Formula, Functional, Remark, "Site-to-site standard deviation of the H incorporation energy into the vacancy from H2 gas, per H, q = 0 (empty) and q = 0 (filled), E_F at the CBM [eV]", "Site-to-site standard deviation of the H incorporation energy into the vacancy from H2 gas, per H, q = +2 (empty) and q = 0 (filled), E_F at the CBM [eV]"
"O vacancy with two H inside, in non-crystalline InGaZnO4", HSE06 (relaxed in HSE06), a learned potential made the glass; not checked against measurements, 0.17, 0.23